Computed values

crystal  space group  case  functional  result
MgS  P63mc  N substituting for S (site 4 of 4), 1 in 24  PBEsol  calculated maximum bandgap in the neighbourhood of the Fermi energy 2.927 eV; calculated E_gap (HOMO-LUMO) 0.032 eV
Sn2Ni3Sb2  C2/m  -  MACE-MPA-0 (machine-learned potential)  lowest zone-centre optic mode frequency (negative when imaginary) 83.67 cm⁻¹